{"formula": "clean Mo(110) vs. amorphous SiO₂ with 4.1 OH/nm²", "case": "initial uptake of Mo(C6H6)2 after the inhibitor acetic acid (100 Pa; a layer with a one-molecule gap in each cell wherever it stays), precursor supplied at 10 Pa", "xc": "transition-state theory on r2SCAN+rVV10 (no better than guessing on published processes)", "remark": "this method missed its lab check on sticking probabilities; first steps on ideal surfaces, not a film's selectivity; one patch of a glass that a learned potential made; the slab has a lower form; this approach missed its lab check on selectivity; uptake on SiO2 is rough", "log10 of the uptake rate on Mo(110) over that on SiO2 (150 °C)": 19.2}